With r2SCAN+U+rVV10, we obtain for MnSbF8 in C2/m an E_f of -2.53 eV per atom.
Calculations on Lu2O6 in P6_3/mmc with r²SCAN yield an E_f of -1.82 eV per atom.
With GGA-PBE, we obtain for TbKTe4 in P4/nbm an E_f of -0.94 eV per atom.
Calculations on AgHgOI in Pmma with r2SCAN+rVV10 yield an E_f of -0.29 eV per atom.